Calculated properties

## gaseous SiCl3(hmds), name: (bis(trimethylsilyl)amino)trichlorosilane
B2GP-PLYP-D3(BJ)//ωB97X-D3(BJ) results
remark: not checked against measurements
vertical ionization potential: 9.40 eV
IE_ad: 8.81 eV
adiabatic electron affinity (AEA): 0.35 eV
first VDE of the corresponding monoanion: 2.62 eV

## gaseous Sc(tBu)Cl2, name: (tert-butyl)dichloroscandium
ωB97M-V//ωB97X-D3(BJ) results
remark: not checked against measurements
vertical ionization potential: 8.42 eV
adiabatic ionization potential with rearrangement of the cation: 7.65 eV
EA_v: 0.69 eV
adiabatic electron affinity (AEA): 1.22 eV
first VDE of the corresponding monoanion: 1.60 eV

## gaseous GeCl3(NSi2H6), name: trichloro(disilylamino)germane
CCSD(T)//ωB97X-D3(BJ) results
remark: not checked against measurements
vertical ionization potential: 10.25 eV
IE_ad: 9.57 eV
EA_v: 0.13 eV
adiabatic electron affinity (AEA): 1.55 eV
first VDE of the corresponding monoanion: 3.48 eV

## gaseous PCl2(OSiMe3), name: dichloro(trimethylsiloxy)phosphine
CCSD(T)//ωB97X-D3(BJ) results
remark: not checked against measurements
vertical ionization potential: 9.83 eV
IE_ad: 8.88 eV
adiabatic electron affinity (AEA): 0.90 eV
first VDE of the corresponding monoanion: 3.15 eV

## gaseous Mo(CO)4(py), name: tetracarbonyl(pyridine)molybdenum
ωB97M-V//ωB97X-D3(BJ) results
remark: not checked against measurements
vertical ionization potential: 7.08 eV
EA_v: 0.81 eV
adiabatic electron affinity (AEA): 0.97 eV
first VDE of the corresponding monoanion: 1.19 eV

## gaseous MoMeCl5, name: pentachloro(methyl)molybdenum
CCSD(T)//ωB97X-D3(BJ) results
remark: not checked against measurements
vertical ionization potential: 9.91 eV
adiabatic ionization potential with rearrangement of the cation: 6.98 eV
EA_v: 3.93 eV
adiabatic electron affinity (AEA): 4.23 eV
first VDE of the corresponding monoanion: 4.31 eV

## gaseous Mg(OH)(acac), name: (acetylacetonato)(hydroxo)magnesium
PBE0-D3(BJ)//ωB97X-D3(BJ) results
remark: not checked against measurements
vertical ionization potential: 8.73 eV
IE_ad: 8.47 eV
adiabatic electron affinity (AEA): 0.34 eV
first VDE of the corresponding monoanion: 0.64 eV

## gaseous Ti(OMe)3(OSiMe3), name: trimethoxo(trimethylsiloxo)titanium
PBE0-D3(BJ)//ωB97X-D3(BJ) results
remark: not checked against measurements
vertical ionization potential: 9.09 eV
IE_ad: 8.55 eV
adiabatic electron affinity (AEA): 0.45 eV
first VDE of the corresponding monoanion: 1.35 eV

## gaseous TaCl4(hfac), name: tetrachloro(hexafluoroacetylacetonato)tantalum
r²SCAN-D4//ωB97X-D3(BJ) results
remark: not checked against measurements
vertical ionization potential: 10.04 eV
IE_ad: 9.74 eV
EA_v: 2.88 eV
adiabatic electron affinity (AEA): 3.46 eV
first VDE of the corresponding monoanion: 3.96 eV

## gaseous Hf(OMe)4(NMe3), name: tetramethoxo(trimethylamine)hafnium
r²SCAN-D4//ωB97X-D3(BJ) results
remark: not checked against measurements
vertical ionization potential: 8.17 eV
first adiabatic ionization energy (cation fragmented but still loosely held together): 7.45 eV

## gaseous Ti(CH2Ph)Cl3, name: (benzyl)trichlorotitanium
B2GP-PLYP-D3(BJ)//ωB97X-D3(BJ) results
remark: not checked against measurements
vertical ionization potential: 8.56 eV
IE_ad: 8.17 eV
EA_v: 1.70 eV
adiabatic electron affinity (AEA): 2.21 eV
first VDE of the corresponding monoanion: 2.54 eV

## gaseous PdF(acac), name: (acetylacetonato)fluoropalladium
PBE0-D3(BJ)//ωB97X-D3(BJ) results
remark: not checked against measurements
vertical ionization potential: 8.85 eV
IE_ad: 8.66 eV
EA_v: 1.57 eV
adiabatic electron affinity (AEA): 2.13 eV
first VDE of the corresponding monoanion: 2.91 eV

## gaseous P(NHMe)3, name: tris(methylamino)phosphine
B2GP-PLYP-D3(BJ)//ωB97X-D3(BJ) results
remark: not checked against measurements
vertical ionization potential: 7.87 eV
IE_ad: 6.98 eV

## gaseous Pt(CO)2(NCMe), name: (acetonitrile)dicarbonylplatinum
ωB97M-V//ωB97X-D3(BJ) results
remark: not checked against measurements
vertical ionization potential: 8.85 eV
adiabatic ionization potential with rearrangement of the cation: 7.17 eV
EA_v: 0.11 eV
vertical detachment energy of the anion (weakly bound fragments): 1.38 eV

## gaseous NbPhCl4, name: tetrachloro(phenyl)niobium
B2GP-PLYP-D3(BJ)//ωB97X-D3(BJ) results
remark: not checked against measurements
vertical ionization potential: 9.23 eV
IE_ad: 8.73 eV
EA_v: 2.35 eV
adiabatic electron affinity (AEA): 2.73 eV
first VDE of the corresponding monoanion: 2.90 eV

## gaseous SnCl3(O2CH), name: trichloro(formato)tin
CCSD(T)//ωB97X-D3(BJ) results
remark: not checked against measurements
vertical ionization potential: 11.76 eV
adiabatic ionization potential with rearrangement of the cation: 10.71 eV
EA_v: 0.93 eV
adiabatic electron affinity (AEA): 2.30 eV
first VDE of the corresponding monoanion: 3.75 eV

## gaseous Ge(NH2)(dmamp), name: amido(1-dimethylamino-2-methyl-2-propoxo)germanium
PBE0-D3(BJ)//ωB97X-D3(BJ) results
remark: not checked against measurements
vertical ionization potential: 7.40 eV
IE_ad: 6.92 eV